Calculated properties

B2 PdCu (Pm-3m), external pressure of 5 GPa by GGA-PBEsol -> avg. Fermi velocity vF 3.740 10⁵ m/s, intraband plasma frequency ωp (isotropic average) 6.098 eV, direction-averaged resistivity scaling figure of merit (ρ0λ) 8.302 10⁻¹⁶ Ω m²
B2 IrAl (Pm-3m), -1.5% biaxial strain in the (001) plane by GGA-PBEsol (remark: doubtful) -> avg. Fermi velocity vF 3.796 10⁵ m/s
TiAl3-type TaGa3, (001) plane strained biaxially by +2.4%, remaining dimensions unchanged by r²SCAN (remark: doubtful) -> avg. Fermi velocity vF 3.708 10⁵ m/s
LaS (P6_3/mmc) by r²SCAN -> avg. Fermi velocity vF 3.873 10⁵ m/s
LiIn (Pm-3m) by GGA-PBE (remark: doubtful) -> avg. Fermi velocity vF 12.26 10⁵ m/s
PbSn2 (Fm-3m), on the lattice of PtSn2 by SCAN -> avg. Fermi velocity vF 13.49 10⁵ m/s
L10 NiCu by r²SCAN -> avg. Fermi velocity vF 3.221 10⁵ m/s
YGa2 (P6/mmm), -2.25% biaxial strain in the (11-20) plane, other dimensions held by GGA-PBEsol -> avg. Fermi velocity vF 6.303 10⁵ m/s, intraband plasma frequency ωp (isotropic average) 4.954 eV, direction-averaged resistivity scaling figure of merit (ρ0λ) 14.09 10⁻¹⁶ Ω m², elastic strain energy 12.86 meV per atom, average of the two in-plane principal stresses (tension taken as positive) -4.767 GPa